Formula & Space group & Theory & Calculated band gap [eV] \\
\hline
Cs2U2NpSe6 & C2/m & r2SCAN+rVV10 & 0.05 \\
defect chalcopyrite HgGa2Te4 & I-4 & HSE & 1.53 \\